[LDA] C7H4BrNS [P2_1], external pressure of 4.5 GPa: calculated E_g^dir = 2.134 eV